| crystal | system | theory | remark | core-electron binding energy shift ΔCEBE of O 1s from the O mean in the defect-free film [eV] |
|---|---|---|---|---|
| InGaZnO₄ (amorphous, low density, 5.53 g/cm³) | O atom (neighbours Ga at 1.85 Å (which has 4 O), In at 2.07 Å (4 O), In at 2.16 Å (5 O); 2.84 Å from the defect) at an O vacancy (charge +2; the missing O was bonded to 1 In, 1 Ga and 1 Zn; nearest metals Ga at 1.8 Å, Zn at 1.8 Å, In at 2.2 Å, Zn at 2.8 Å and Zn at 3.3 Å) | LAK ΔSCF on r²SCAN geometries | not checked against measurements; a learned potential made the glass; without the cell's charged background, about 0.2 eV higher per unit of positive charge | 0.00 |